Calculated properties

C14H15O22S4Sc3 (P-1) was studied in r2SCAN+rVV10 shifted to the HSE06 gap, where its long-wavelength index of refraction equals 1.74, its optical dielectric constant equals 3.04, its optical constant n at 589 nm equals 1.78, its static electronic birefringence equals 0.230, its Δn(589 nm) equals 0.262 and its Abbe coefficient equals 28. Within r2SCAN shifted to the HSE06 gap + SOC, BaPbOsO6 (P312) is found to have a long-wavelength index of refraction of 3.60, an optical dielectric constant of 13.0, a static electronic birefringence of 1.807, a Δn(589 nm) of 1.443, a photon energy at which the direct absorption coefficient reaches 1 μm⁻¹ of 1.13 eV and a calculated blueshift of the absorption onset from the bandgap of 0.13 eV. Within r2SCAN shifted to the HSE06 gap, B2S3 (Cc) is found to have a long-wavelength index of refraction of 2.56, an optical dielectric constant of 6.55, an optical constant n at 589 nm of 2.67, a static electronic birefringence of 0.038, a Δn(589 nm) of 0.053 and an Abbe coefficient of 19. AgI (P63mc) was studied in r2SCAN+rVV10 shifted to the HSE06 gap, where its long-wavelength index of refraction equals 2.25, its optical dielectric constant equals 5.06, its optical constant n at 589 nm equals 2.38, its static electronic birefringence equals 0.141, its Δn(589 nm) equals 0.187 and its photon energy at which the direct absorption coefficient reaches 1 μm⁻¹ equals 2.58 eV. As measured, AgI (iodyrite, P63mc) has a size of the birefringence of 0.01 (single crystal, at 589 nm). As measured, AgI (wurtzite, P63mc) has a refractive index of 2.22. As measured, AgI (zinc blende, F-43m) has an electronic permittivity of 4.72. Within r2SCAN+rVV10 shifted to the HSE06 gap, Rb2KYBr6 (P21/c) is found to have a long-wavelength index of refraction of 1.70, an optical dielectric constant of 2.88, an optical constant n at 589 nm of 1.73, a static electronic birefringence of 0.006, a Δn(589 nm) of 0.007 and an Abbe coefficient of 34. YAm2TaO6 (P21/c) was studied in r2SCAN shifted to the HSE06 gap, where its long-wavelength index of refraction equals 2.56, its optical dielectric constant equals 6.54, its optical constant n at 589 nm equals 3.33, its static electronic birefringence equals 0.087, its Δn(589 nm) equals 0.082 and its photon energy at which the direct absorption coefficient reaches 1 μm⁻¹ equals 1.76 eV. Within r2SCAN+rVV10 shifted to the HSE06 gap, CHKN4O (P21/c) is found to have a long-wavelength index of refraction of 1.66, an optical dielectric constant of 2.75, an optical constant n at 589 nm of 1.68, a static electronic birefringence of 0.301, a Δn(589 nm) of 0.323 and an Abbe coefficient of 38. SrAlF5 (C2/c) was studied in r2SCAN shifted to the HSE06 gap, where its long-wavelength index of refraction equals 1.38, its optical dielectric constant equals 1.90, its optical constant n at 589 nm equals 1.38, its static electronic birefringence equals 0.007, its Δn(589 nm) equals 0.007 and its Abbe coefficient equals 120. C28H36S2 (P-1) was studied in r2SCAN+rVV10 shifted to the HSE06 gap, where its long-wavelength index of refraction equals 1.83, its optical dielectric constant equals 3.34, its optical constant n at 589 nm equals 1.90, its static electronic birefringence equals 0.411, its Δn(589 nm) equals 0.522 and its Abbe coefficient equals 13. RaAuO2 (C2/m) was studied in r2SCAN shifted to the HSE06 gap, where its long-wavelength index of refraction equals 2.23, its optical dielectric constant equals 4.99, its optical constant n at 589 nm equals 2.35, its static electronic birefringence equals 0.346, its Δn(589 nm) equals 0.440 and its photon energy at which the direct absorption coefficient reaches 1 μm⁻¹ equals 3.14 eV. HgPdTeO6 (P-31c) was studied in r2SCAN shifted to the HSE06 gap, where its long-wavelength index of refraction equals 2.44, its optical dielectric constant equals 5.93, its optical constant n at 589 nm equals 2.63, its static electronic birefringence equals 0.219, its Δn(589 nm) equals 0.282 and its Abbe coefficient equals 8.1. C18H16FNO2S2 (P-1) was studied in r2SCAN+rVV10 shifted to the HSE06 gap, where its long-wavelength index of refraction equals 1.81, its optical dielectric constant equals 3.28, its optical constant n at 589 nm equals 1.87, its static electronic birefringence equals 0.397, its Δn(589 nm) equals 0.465 and its Abbe coefficient equals 19.